Calculated properties

Calculations on maricite NaFePO₄ (T = 300 K) with r2SCAN+U yield a third-order anharmonic force in classically sampled thermal configurations as a percent of the harmonic force of 14, a percent 4-phonon contribution to τ⁻¹ of heat-carrying phonons of 17 and a percentage of κ_lat carried by phonon coherences of 30.
Calculations on perovskite NdGaO₃ (T = 600 K) with r2SCAN meta-GGA yield a third-order anharmonic force in classically sampled thermal configurations as a percent of the harmonic force of 20, a percent 4-phonon contribution to τ⁻¹ of heat-carrying phonons of 9 and a percentage of κ_lat carried by phonon coherences of 22.
With r2SCAN+rVV10, we obtain for Ba2TeSe (space group R-3m) (at 300 K) a third-order anharmonic force in classically sampled thermal configurations as a percent of the harmonic force of 20, a percent 4-phonon contribution to τ⁻¹ of heat-carrying phonons of 16 and a percentage of κ_lat carried by phonon coherences of 1.
Calculations on Zn₂SnGeN₄ (space group I4̄, #82) (T = 600 K) with r2SCAN meta-GGA yield a third-order anharmonic force in classically sampled thermal configurations as a percent of the harmonic force of 21, a percent 4-phonon contribution to τ⁻¹ of heat-carrying phonons of 9 and a percentage of κ_lat carried by phonon coherences of 1.
Calculations on K₃ScP₂ (space group Ibam, #72) (T = 600 K) with r2SCAN+rVV10 yield a third-order anharmonic force in classically sampled thermal configurations as a percent of the harmonic force of 30, a percent 4-phonon contribution to τ⁻¹ of heat-carrying phonons of 21 and a percentage of κ_lat carried by phonon coherences of 31.
Calculations on LiBeN (space group P2₁/c, #14) (T = 300 K) with r2SCAN meta-GGA yield a third-order anharmonic force in classically sampled thermal configurations as a percent of the harmonic force of 15, a percent 4-phonon contribution to τ⁻¹ of heat-carrying phonons of 6 and a percentage of κ_lat carried by phonon coherences of 3.
With r2SCAN meta-GGA, we obtain for GdBi₂AuO₆ (space group P2/m, #10) (T = 300 K) a third-order anharmonic force in classically sampled thermal configurations as a percent of the harmonic force of 16, a percent 4-phonon contribution to τ⁻¹ of heat-carrying phonons of 6 and a percentage of κ_lat carried by phonon coherences of 6.
With r2SCAN meta-GGA, we obtain for CaBiO3 (space group R3) (at 600 K) a third-order anharmonic force in classically sampled thermal configurations as a percent of the harmonic force of 23, a percent 4-phonon contribution to τ⁻¹ of heat-carrying phonons of 11 and a percentage of κ_lat carried by phonon coherences of 30.